Calculated properties

We ran r2SCAN ΔSCF on r2SCAN+rVV10 geometries on a C atom (in C8H24N4Ta; bonded to 3 H and N; C-N 1.48 Å; one of 6 alike) of reacted Ta(NMe2)5 (split into C8H24N4Ta (on Al and N) and C2H6N (on Al)) on bare AlN (10-10) substrate (coverage 0.59 per nm²) (remark: its lab check passed, but had no case like this; other products may be lower) and found that its core-level C 1s binding energy (from the vacuum level of the adsorbate-free surface, calibrated to one measured line) is 291.21 eV. We ran r2SCAN ΔSCF on r2SCAN+rVV10 geometries on a C atom (in C2H4; bonded to 2 H and C, and to Cu of the surface; one of 2 alike) of the adsorbed product of the step Et* → CH2=CH2* + H* (earlier: Et is adsorbed alone) on pristine copper (111) substrate (coverage 1.14 per nm²) (remark: the product may have lower forms) and found that its core-level C 1s binding energy (from the Fermi level, calibrated to one measured line) is 284.01 eV. When a C atom (in C2H4; bonded to 2 H and C, and to 2 Ta of the surface; one of 2 alike) of the adsorbed product of the step Et* → CH2=CH2* + H* (earlier: Et is adsorbed alone) on pristine tantalum (110) substrate (coverage 0.81 per nm²) is calculated with r2SCAN ΔSCF on r2SCAN+rVV10 geometries (remark: the product may have lower forms), the core-level C 1s binding energy (from the Fermi level, calibrated to one measured line) is 284.07 eV. We ran r2SCAN ΔSCF on r2SCAN+rVV10 geometries on a C atom (in C8H20N2Si; bonded to 3 H and C; 4.0 Å above the adsorbate-free surface's top heavy atom; one of 2 alike) of reacted SiH2(NEt2)2 (split into C8H21N2Si (on Mo) and H (on Mo)) on pristine molybdenum (110) substrate (coverage 0.65 per nm²) (remark: its lab check passed, but had no case like this; other products may be lower) and found that its core-level C 1s binding energy (from the Fermi level, calibrated to one measured line) is 284.64 eV. When a C atom (in C3H9OSi; bonded to 3 H and C) of the adsorbed product of the step O-H* + SiHMe(OEt)2 → O-SiHMe(OEt)* + EtOH on a-SiO₂ functionalized with OH at 4.1 groups/nm² (coverage 0.69 per nm²) is calculated with PBEsol ΔSCF on r2SCAN+rVV10 geometries (remark: its lab check passed, but had no case like this; one small patch, and a learned potential made the glass; the surface is metastable, as it has a lower form; the product may have lower forms), the core-level C 1s binding energy (from the vacuum level of the adsorbate-free surface, calibrated to one measured line) is 290.42 eV. When a C atom (bonded to H, 2 C and Ru; one of 4 alike) of intact adsorbed tricarbonyl(1,3-cyclohexadiene)ruthenium on hydroxylated monoclinic ZrO₂(-111) surface (4.5 bridging OH/nm²) (coverage 0.75 per nm²) is calculated with r2SCAN ΔSCF on r2SCAN+rVV10 geometries (remark: its lab check passed, but had no case like this), the core-level C 1s binding energy (from the vacuum level of the adsorbate-free surface, calibrated to one measured line) is 289.69 eV. We ran PBEsol ΔSCF on r2SCAN geometries on an added C atom (bonded to 1 Si at 1.84 Å and 3 Mo at 2.09 to 2.20 Å; 1.4 Å outside the electrode's outer plane) at C on O's site (1.4 Å outside the electrode's outer plane) in a stack of metal-insulator-metal stack (amorphous SiO₂, Mo(110) electrodes, O excess of 1.8 atoms/nm²) (remark: atoms' shifts narrowly missed their lab check; one small model of the interface; the stack has a lower, rebuilt form; the oxide's binding energies are probably too high) and found that its core-level C 1s binding energy (from the Fermi level, calibrated to one measured line) is 282.68 eV. We ran r2SCAN ΔSCF on r2SCAN+rVV10 geometries on a C atom (in C2H6In; bonded to 3 H and In; C-In 2.18 Å) of the adsorbed product of the step O-H* + InMe3 → O-InMe2* + CH4 on hydroxylated (111) surface of bixbyite-type Y₂O₃ with a bridging OH coverage of 3.1 nm⁻² (coverage 0.52 per nm²) (remark: its lab check passed, but had no case like this; the product may have lower forms) and found that its core-level C 1s binding energy (from the vacuum level of the adsorbate-free surface, calibrated to one measured line) is 288.19 eV. We ran r2SCAN ΔSCF on r2SCAN+rVV10 geometries on a C atom (bonded to 3 H and Al; one of 3 alike) of intact adsorbed AlMe3 on β-phase Si₃N₄(0001) with F and NH densities of 6.0 and 6.0 per nm² (coverage 0.67 per nm²) (remark: its lab check passed, but had no case like this; at best metastable, as a reacted form is lower) and found that its core-level C 1s binding energy (from the vacuum level of the adsorbate-free surface, calibrated to one measured line) is 288.15 eV. We ran HSE06 ΔSCF on r2SCAN+rVV10 geometries on a C atom (in C4H13N2Si; bonded to 3 H and N; C-N 1.45 Å; one of 2 alike) of the adsorbed product of the step O-H* + SiH(NMe2)3 → O-SiH(NMe2)2* + HNMe2 on chlorinated α-Al₂O₃(0001) (5.1 terminal Cl/nm², 5.1 bridging OH/nm²) (coverage 0.73 per nm²) (remark: its lab check passed, but had no case like this; the product may have lower forms) and found that its core-level C 1s binding energy (from the vacuum level of the adsorbate-free surface, calibrated to one measured line) is 292.11 eV. When a C atom (bonded to 3 H and C) of intact adsorbed EtOH on hydroxylated monoclinic HfO2(001), with 7.6 bridging OH per nm² (coverage 0.95 per nm²) is calculated with r2SCAN ΔSCF on r2SCAN+rVV10 geometries (remark: its lab check passed, but had no case like this), the core-level C 1s binding energy (from the vacuum level of the adsorbate-free surface, calibrated to one measured line) is 290.59 eV. When a C atom (in COS; bonded to O and S, and to Si of the surface) of reacted COS (inserted into a surface Si-Si bond) on Si(100)-(2×1), with one OH and one H on each dimer, and every OH on the same side of the row (coverage 0.85 per nm²) is calculated with PBEsol ΔSCF on r2SCAN+rVV10 geometries (remark: its lab check passed, but had no case like this; the surface is metastable, as it has a lower form; other products may be lower; less sure, as electrons probably drifted into a level that the hole pulls down), the core-level C 1s binding energy (from the vacuum level of the adsorbate-free surface, calibrated to one measured line) is 290.56 eV. We ran PBEsol ΔSCF on r2SCAN+rVV10 geometries on a C atom (in C2H5Zn; bonded to 2 H, C and Zn) of the adsorbed product of the step O-H* + ZnEt2 → O-ZnEt* + C2H6 on dimerized Ge(100) (2×1) fully covered by OH/H pairs, one per dimer, with the OH groups in line along one side of the row (coverage 0.78 per nm²) (remark: its lab check passed, but had no case like this; the product may have lower forms) and found that its core-level C 1s binding energy (from the vacuum level of the adsorbate-free surface, calibrated to one measured line) is 288.58 eV. When a C atom (bonded to H and 2 C; one of 2 alike) of intact adsorbed RuCp2 on clean (010)-oriented NiSi surface (Pnma convention, b shorter than a and c) (coverage 0.89 per nm²) is calculated with RPBE ΔSCF on r2SCAN+rVV10 geometries (remark: its lab check passed, but had no case like this; the thin slab distorts; the surface is metastable, as it has a lower form; partly dissociated, with a bond stretched by over 18%), the core-level C 1s binding energy (from the Fermi level, calibrated to one measured line) is 284.16 eV. When a C atom (bonded to 3 H and Si; one of 3 alike) of intact adsorbed SiMe3F on Ir(111)-(2×2) with 0.25 ML of O in fcc sites (coverage 0.98 per nm²) is calculated with r2SCAN ΔSCF on r2SCAN+rVV10 geometries (remark: its lab check passed, but had no case like this; the hole is probably overscreened in this small cell), the core-level C 1s binding energy (from the Fermi level, calibrated to one measured line) is 283.91 eV. We ran PBEsol ΔSCF on r2SCAN+rVV10 geometries on a C atom (in C7H20NSi, which has no bond to the surface; bonded to 3 H and Si; C-Si 1.87 Å) of reacted SiMe3(NEt2) (turned into C7H20NSi (with H from the slab, with no bond to the surface)) on hydroxyl-covered anatase TiO₂(001) with a terminal OH density of 4.7 × 10¹⁴ cm⁻² (coverage 0.78 per nm²) (remark: its lab check passed, but had no case like this; the real surface's full reconstruction is left out; other products may be lower) and found that its core-level C 1s binding energy (from the vacuum level of the adsorbate-free surface, calibrated to one measured line) is 290.94 eV. We ran RPBE ΔSCF on r2SCAN+rVV10 geometries on a C atom (in C2H5; bonded to 3 H and C; one of 2 alike) of the adsorbed product of the step ZnEt* → Zn* + Et* (earlier: ZnEt2 dissociates at its bond to Et) on pristine platinum (111) substrate (coverage 0.94 per nm²) (remark: its lab check passed, but had no case like this; the program warned about the relaxation's electronic state; the product may have lower forms) and found that its core-level C 1s binding energy (from the Fermi level, calibrated to one measured line) is 283.74 eV. When a C atom (in CH2O; bonded to H and O, and to 3 Ta of the surface) of reacted HCOOH (split into CH2O (on Ta) and O (on Ta)) on bare θ-TaN(0001), ending in Ta (coverage 1.12 per nm²) is calculated with RPBE ΔSCF on r2SCAN+rVV10 geometries (remark: its lab check passed, but had no case like this; the surface is metastable, as it has a lower form; other products may be lower), the core-level C 1s binding energy (from the Fermi level, calibrated to one measured line) is 284.49 eV. When a C atom (in C12H31MoN4, which has no bond to the surface; bonded to 3 H and N; C-N 1.45 Å) of reacted Mo(NtBu)2(NMe2)2 (turned into C12H31MoN4 (with H from the slab, with no bond to the surface)) on (0001) surface of ruthenium with every fcc hollow occupied by one hydrogen atom (coverage 0.63 per nm²) is calculated with PBEsol ΔSCF on r2SCAN+rVV10 geometries (remark: its lab check passed, but had no case like this; other products may be lower; a charge-transfer final state, so the main line may lie higher), the core-level C 1s binding energy (from the Fermi level, calibrated to one measured line) is 285.82 eV.